When C1 N1 in Pnnm (uniaxial [010] strain of +1%, laterally clamped) is calculated with B3LYP, the lowest optical phonon at the zone centre (negative if imaginary) is 288.2 cm⁻¹.
When Au2 B1 in Pnnm is calculated with HSE06, the lowest optical phonon at the zone centre (negative if imaginary) is 10.14 cm⁻¹.